Simulation summary

Task: estimate the r2SCAN meta-GGA result for Sc2AlN3 (I4/mmm) (+1% biaxial strain in the (001) plane).
Answer: cell volume per atom 10.7 A^3/atom

Q: What does MS1 give for ZnInAlSe2S2 (C2)?
A: The mixing energy relative to ZnInAlS4 and ZnInAlSe4 in the I-4 structure is 4.382 meV atom⁻¹.